Calculated properties

Compound & Symmetry & Method & Remark & Result \\
\hline
KInCl$_3$ & R-3 & N12 & - & elastic constant C13 11.23 GPa; elastic constant C33 20.99 GPa; elastic constant C44 5.54 GPa; Poisson's ratio (Hill average) 0.368; longitudinal speed of sound in a polycrystal 2.853 km/s; transverse speed of sound in a polycrystal 1.305 km/s \\
Ca$_2$Cu$_3$AlGe$_4$ & P-4m2 & DFT (LDA) & doubtful: it includes the strain energy of another functional's geometry & energy of formation -0.4 eV per atom \\